Calculated properties

| compound | symmetry | case | theory | remark | lower limit of the stable charge-state range [e] |
|---|---|---|---|---|---|
| α-quartz GeO2 | P3121 | P on Ge's site next to Y on Ge's site | HSE06 | shallow levels aren't counted | 0 |
| monoclinic ZrO2 | P21/c | Ca on Zr's site next to N on O's site | HSE06 | shallow levels aren't counted | -3 |
| β-Ga2O3 | C2/m | Zr_Ga–Va_O center | HSE06 | shallow levels aren't counted | 0 |